Simulation summary

crystal & symmetry & functional & mean distance from the Al site to its 5 nearest neighbours [Å] \\
\hline
monoclinic Al$_2$CdMgSc$_2$O$_8$ & Pm, monoclinic & PBEsol & 1.876 \\
monoclinic AlScLa$_2$O$_6$ & Pm, monoclinic & PBEsol & 1.894 \\